Computed values

compound, functional, remark, result
a-As45Te29Se26, r²SCAN+rVV10, a learned potential made the glass; this method failed its lab check; its conductivities tend to be low, k_AF (T = 600 K) 0.135 W/(m K)
a-Si73C27 (2.223 g/cm3), r²SCAN+rVV10, a learned potential made the glass; this method failed its lab check; its conductivities tend to be low, k_AF (T = 100 K) 0.368 W/(m K); k_AF (T = 150 K) 0.517 W/(m K); k_AF (T = 200 K) 0.607 W/(m K); k_AF (T = 250 K) 0.662 W/(m K); k_AF (T = 400 K) 0.737 W/(m K); k_AF (T = 500 K) 0.757 W/(m K)
amorphous 31.6In2O3·34.2ZnO·34.2ZrO2, r²SCAN+rVV10, a learned potential made the glass; this method failed its lab check; its conductivities tend to be low, k_AF (T = 600 K) 0.958 W/(m K)
amorphous 59SnO2·21MgO·20SiO2, r²SCAN+rVV10, a learned potential made the glass; this method failed its lab check; its conductivities tend to be low, k_AF (T = 100 K) 0.408 W/(m K); k_AF (T = 150 K) 0.553 W/(m K); k_AF (T = 200 K) 0.652 W/(m K); k_AF (T = 250 K) 0.720 W/(m K); k_AF (T = 400 K) 0.827 W/(m K); k_AF (T = 500 K) 0.860 W/(m K)
a-Si23Se77, r²SCAN+rVV10, a learned potential made the glass; this method failed its lab check; its conductivities tend to be low, k_AF (T = 100 K) 0.118 W/(m K); k_AF (T = 150 K) 0.128 W/(m K); k_AF (T = 200 K) 0.134 W/(m K); k_AF (T = 250 K) 0.137 W/(m K); k_AF (T = 400 K) 0.142 W/(m K); k_AF (T = 500 K) 0.143 W/(m K)
amorphous 83ZrO2·17BaO, r²SCAN+rVV10, a learned potential made the glass; this method failed its lab check; its conductivities tend to be low, k_AF (T = 100 K) 0.422 W/(m K); k_AF (T = 150 K) 0.584 W/(m K); k_AF (T = 200 K) 0.698 W/(m K); k_AF (T = 250 K) 0.776 W/(m K); k_AF (T = 400 K) 0.896 W/(m K); k_AF (T = 500 K) 0.932 W/(m K)
amorphous 25Ta2O5·39.5SiO2·28.9ZrO2·6.6Y2O3, r²SCAN+rVV10, a learned potential made the glass; this method failed its lab check; its conductivities tend to be low, k_AF (T = 100 K) 0.360 W/(m K); k_AF (T = 150 K) 0.486 W/(m K); k_AF (T = 200 K) 0.575 W/(m K); k_AF (T = 250 K) 0.640 W/(m K); k_AF (T = 400 K) 0.754 W/(m K); k_AF (T = 500 K) 0.794 W/(m K)
amorphous 81HfO2·19Ta2O5, r²SCAN+rVV10, a learned potential made the glass; this method failed its lab check; its conductivities tend to be low, k_AF (T = 600 K) 0.960 W/(m K)
amorphous 90.7TiO2·9.3Al2O3, r²SCAN+rVV10, a learned potential made the glass; this method failed its lab check; its conductivities tend to be low, k_AF (T = 100 K) 0.538 W/(m K); k_AF (T = 150 K) 0.811 W/(m K); k_AF (T = 200 K) 1.01 W/(m K); k_AF (T = 250 K) 1.16 W/(m K); k_AF (T = 400 K) 1.40 W/(m K); k_AF (T = 500 K) 1.47 W/(m K)
"a-C52H48 (at.%, 1.716 g/cm3)", r²SCAN+rVV10, a learned potential made the glass; this method failed its lab check; its conductivities tend to be low, k_AF (T = 600 K) 1.21 W/(m K)
"a-C53H47 (at.%, 1.715 g/cm3)", r²SCAN+rVV10, a learned potential made the glass; this method failed its lab check; its conductivities tend to be low, k_AF (T = 100 K) 0.323 W/(m K); k_AF (T = 150 K) 0.490 W/(m K); k_AF (T = 200 K) 0.628 W/(m K); k_AF (T = 250 K) 0.742 W/(m K); k_AF (T = 400 K) 0.976 W/(m K); k_AF (T = 500 K) 1.07 W/(m K)
amorphous 77In2O3·23GeO2, r²SCAN+rVV10, a learned potential made the glass; this method failed its lab check; its conductivities tend to be low, k_AF (T = 100 K) 0.441 W/(m K); k_AF (T = 150 K) 0.572 W/(m K); k_AF (T = 200 K) 0.660 W/(m K); k_AF (T = 250 K) 0.718 W/(m K); k_AF (T = 400 K) 0.806 W/(m K); k_AF (T = 500 K) 0.832 W/(m K)
amorphous Si70Al30 oxynitride with 32% N, r²SCAN+rVV10, a learned potential made the glass; this method failed its lab check; its conductivities tend to be low, k_AF (T = 600 K) 1.44 W/(m K)
amorphous 81.7TiO2·18.3Bi2O3, r²SCAN+rVV10, a learned potential made the glass; this method failed its lab check; its conductivities tend to be low, k_AF (T = 600 K) 1.05 W/(m K)
amorphous 94.2SiO2·5.8Y2O3, r²SCAN+rVV10, a learned potential made the glass; the cells have voids; this method failed its lab check; its conductivities tend to be low, k_AF (T = 600 K) 1.03 W/(m K)
amorphous Si64Al20Ti16 oxide, r²SCAN+rVV10, a learned potential made the glass; this method failed its lab check; its conductivities tend to be low, k_AF (T = 600 K) 1.13 W/(m K)
a-(HfO2)0.85(TiO2)0.15, r²SCAN+rVV10, a learned potential made the glass; this method failed its lab check; its conductivities tend to be low, k_AF (T = 600 K) 1.04 W/(m K)
a-Ga12Ge26As31Se31, r²SCAN+rVV10, a learned potential made the glass; this method failed its lab check; its conductivities tend to be low, k_AF (T = 600 K) 0.211 W/(m K)
a-Ge35Te46Se19, r²SCAN+rVV10, a learned potential made the glass; this method failed its lab check; its conductivities tend to be low, k_AF (T = 600 K) 0.136 W/(m K)
a-Si47C53 (2.746 g/cm3), r²SCAN+rVV10, a learned potential made the glass; this method failed its lab check; its conductivities tend to be low, k_AF (T = 600 K) 1.66 W/(m K)
amorphous 52.6SiO2·42.1CaO·5.3P2O5, r²SCAN+rVV10, a learned potential made the glass; this method failed its lab check; its conductivities tend to be low, k_AF (T = 100 K) 0.441 W/(m K); k_AF (T = 150 K) 0.584 W/(m K); k_AF (T = 200 K) 0.674 W/(m K); k_AF (T = 250 K) 0.735 W/(m K); k_AF (T = 400 K) 0.838 W/(m K); k_AF (T = 500 K) 0.875 W/(m K)
"a-Si29C34N18H19 (at.%, 2.584 g/cm3)", r²SCAN+rVV10, a learned potential made the glass; this method failed its lab check; its conductivities tend to be low, k_AF (T = 100 K) 0.462 W/(m K); k_AF (T = 150 K) 0.743 W/(m K); k_AF (T = 200 K) 0.951 W/(m K); k_AF (T = 250 K) 1.10 W/(m K); k_AF (T = 400 K) 1.35 W/(m K); k_AF (T = 500 K) 1.43 W/(m K)
amorphous 90.5Al2O3·9.5SrO, r²SCAN+rVV10, a learned potential made the glass; this method failed its lab check; its conductivities tend to be low, k_AF (T = 100 K) 0.552 W/(m K); k_AF (T = 150 K) 0.887 W/(m K); k_AF (T = 200 K) 1.15 W/(m K); k_AF (T = 250 K) 1.34 W/(m K); k_AF (T = 400 K) 1.66 W/(m K); k_AF (T = 500 K) 1.77 W/(m K)
a-Si11C69N13O7 (3.003 g/cm3), r²SCAN+rVV10, a learned potential made the glass; the glass is under strong stress; the alloy has partly unmixed; this method failed its lab check; its conductivities tend to be low, k_AF (T = 100 K) 0.422 W/(m K); k_AF (T = 150 K) 0.772 W/(m K); k_AF (T = 200 K) 1.11 W/(m K); k_AF (T = 250 K) 1.40 W/(m K); k_AF (T = 400 K) 2.01 W/(m K); k_AF (T = 500 K) 2.25 W/(m K)